| formula | case | method | mean Ir-C bond length [Å] | shortest intermolecular C-H contact [Å] | shortest intermolecular H-H contact [Å] | shortest intermolecular C-C contact [Å] | shortest intermolecular Ir-C contact [Å] |
|---|---|---|---|---|---|---|---|
| solid Ir(C6H10)(C5H5) (C6H10 has SMILES C=CCCC=C) | molecular crystal, space group Pc, 2 formula units per primitive cell, hypothetical packing copied from the Co analogue, an ordered model of a disordered crystal | rev-vdW-DF2 | 2.201 | 2.64 | 2.08 | 3.51 | 3.91 |